{"formula": "GaVO4", "sg": "I41/amd", "xc": "MS-PBEl", "remark": "doubtful", "CBM effective mass [m_e]": 1.66}
{"formula": "Ba4SnCl10", "sg": "I4/m", "xc": "r2SCAN", "remark": "doubtful", "CBM effective mass [m_e]": 1.90}